1. Na3NbO8 (space group I-42m): DFT-PBEsol (remark: doubtful: two programs disagree under PBEsol) birefringence (extraordinary less ordinary index) 0.036